DFT results

## O vacancy near the a-Al2O3/ZnO(11-20) interface, 0.5 Å into the ZnO from interface 1, at a site bonded to 1 Al + 3 Zn
r²SCAN results
remark: one site in one model; shallow levels aren't counted
stable charge with the Fermi level at the VBM of ZnO: 2 e
stable charge with the Fermi level at the CBM of ZnO: 0.00 e